AlN(0001), with NH2 on three in four of the top Al atoms and NH3 on the rest, carrying the product of N-H* + RuCp2 → N-Ru(C5H5)* + CpH, reaction Ru(C5H5)* + H2 → RuH* + CpH, cell footprint 1.00 nm² by HSE06-D3(BJ)//r2SCAN+rVV10 (remark: not checked against measurements; a structure isn't fully relaxed; an approximate top, which may be no true saddle; the polar slab has an unscreened field; the reference surface relaxed to a lower form; the saddle covers only part of the step) => activation barrier (from the adsorbed state) 1.72 eV, transition-state energy (relative to the separated reactants) 1.64 eV